{"formula": "SrPd6Sb4", "sg": "P-6m2", "case": "neutral Pd(Sb) (9-fold site), pure-element reservoirs, 33-atom supercell", "xc": "vdW-DF-cx", "remark": "doubtful: it includes the strain energy of another functional's geometry", "formation energy [eV]": 2.04}
{"formula": "W8Mo", "sg": "I4/mmm", "case": "neutral N(i), supercell of 27 atoms, under tungsten-rich conditions", "xc": "HSE06", "remark": "doubtful: it includes the strain energy of another functional's geometry", "formation energy [eV]": 1.59}
{"formula": "Pd2Au3Cu", "sg": "C2/m", "case": "neutral v(Pd) (site 3 of 3), pure-element reservoirs, 36-atom supercell", "xc": "r2SCAN", "formation energy [eV]": 0.91}
{"formula": "Pb3Cd3S5Se", "sg": "P1", "case": "neutral Se(i), pure-element reservoirs, 24-atom supercell", "xc": "HSE06", "formation energy [eV]": 1.48}
{"formula": "Ca2Cu3AlGe4", "sg": "P-4m2", "case": "neutral N(i), pure-element reservoirs, 30-atom supercell", "xc": "HSE06", "remark": "doubtful: it includes the strain energy of another functional's geometry", "formation energy [eV]": 1.55}
{"formula": "Au4In3Sn2Sb", "sg": "P3m1", "case": "neutral In vacancy (site 1 of 3), 30-atom cell, from the pure elements", "xc": "PBEsol", "formation energy [eV]": 0.83}
{"formula": "Na2CdSnCl6", "sg": "R3", "case": "neutral v(Na) (site 2 of 2), pure-element reservoirs, 40-atom supercell", "xc": "N12", "remark": "doubtful: it includes the strain energy of another functional's geometry", "formation energy [eV]": 3.55}
{"formula": "Zn8S3Se4Te", "sg": "Pm", "case": "neutral Se(i), pure-element reservoirs, 32-atom supercell", "xc": "r2SCAN", "formation energy [eV]": 2.54}
{"formula": "Hf6CuZn5", "sg": "C2/m", "case": "neutral Hf vacancy (next to 1 Cu and 7 Zn), 24-atom cell, from the pure elements", "xc": "r2SCAN", "formation energy [eV]": 1.84}
{"formula": "YScN2", "sg": "C2/m", "case": "neutral Sc vacancy (site 1 of 2), 32-atom cell, from the pure elements", "xc": "r2SCAN", "formation energy [eV]": 9.75}
{"formula": "Au12In3Bi", "sg": "Amm2", "case": "neutral Au vacancy (site 4 of 7), 32-atom cell, from the pure elements", "xc": "PBEsol", "formation energy [eV]": 0.34}
{"formula": "HMnCl3", "sg": "P-1", "case": "neutral Cl vacancy (site 2 of 3), 30-atom cell, from the pure elements", "xc": "HSE06", "remark": "not the ground state; doubtful: it includes the strain energy of another functional's geometry", "formation energy [eV]": 3.77}
{"formula": "Zr4FeCo", "sg": "I422", "case": "neutral v(Fe), pure-element reservoirs, 24-atom supercell", "xc": "r2SCAN+rVV10", "formation energy [eV]": 1.21}
{"formula": "Ba2Pd3Ga4Sn", "sg": "C222", "case": "neutral v(Ga) (site 1 of 3), pure-element reservoirs, 30-atom supercell", "xc": "PBEsol", "formation energy [eV]": 1.47}
{"formula": "AuAl7", "sg": "Fm-3m", "case": "neutral v(Au), supercell of 64 atoms, under gold-rich conditions", "xc": "PET-OMat-S (machine-learned potential)", "formation energy [eV]": 1.14}
{"formula": "AuCu2Sn3", "sg": "P6_3/mmc", "case": "neutral v(Au), pure-element reservoirs, 36-atom supercell", "xc": "PET-OMat-S (machine-learned potential)", "formation energy [eV]": 1.15}
{"formula": "RhAuCu4", "sg": "F-43m", "case": "neutral Au(Cu), pure-element reservoirs, 24-atom supercell", "xc": "r2SCAN", "remark": "doubtful", "formation energy [eV]": 0.65}
{"formula": "AgGaTe2", "sg": "R3m", "case": "neutral Te vacancy (next to 1 Ag and 3 Ga), 28-atom cell, from the pure elements", "xc": "HSE06", "remark": "doubtful: it includes the strain energy of another functional's geometry", "formation energy [eV]": 3.24}
{"formula": "Ca2RhPt3", "sg": "R-3m", "case": "neutral Ca vacancy, 24-atom cell, from the pure elements", "xc": "PET-MAD-S 1.6 (machine-learned potential)", "formation energy [eV]": 3.27}
{"formula": "Pt2Pd5", "sg": "C2/m", "case": "neutral v(Pd) (next to 9 Pd and 3 Pt), supercell of 28 atoms, under palladium-rich conditions", "xc": "HSE06", "remark": "doubtful: it includes the strain energy of another functional's geometry", "formation energy [eV]": 1.21}
{"formula": "La2Ni3Ga2", "sg": "P2_1/m", "case": "neutral Ni(Ga), pure-element reservoirs, 28-atom supercell", "xc": "r2SCAN", "formation energy [eV]": 0.94}
{"formula": "In6GaAlN8", "sg": "Pm", "case": "neutral v(N) (site 6 of 8), pure-element reservoirs, 32-atom supercell", "xc": "r2SCAN", "formation energy [eV]": 1.75}
{"formula": "In2AlPSb2", "sg": "P3m1", "case": "neutral v(Sb) (site 2 of 4), pure-element reservoirs, 48-atom supercell", "xc": "PBEsol", "remark": "doubtful", "formation energy [eV]": 1.65}
{"formula": "Sc2C3N6", "sg": "C2/m", "case": "neutral v(N) (site 1 of 3), pure-element reservoirs, 33-atom supercell", "xc": "WC", "remark": "doubtful: it includes the strain energy of another functional's geometry", "formation energy [eV]": 2.72}